RhTaMoO$_7$ (P2$_1$/c)
functional: r2SCAN+rVV10
ΔE$_f$: -2.15 eV/atom

AuHfTiO$_5$ (P2/m)
functional: r2SCAN+U
ΔE$_f$: -2.69 eV/atom

Ti$_3$Mn$_3$GeSi$_2$ (P$\bar{6}$2m)
functional: r2SCAN
ΔE$_f$: -0.62 eV/atom

Ca$_2$PdSi (Pmc2$_1$), spin-unpolarized
functional: r2SCAN
ΔE$_f$: -0.69 eV/atom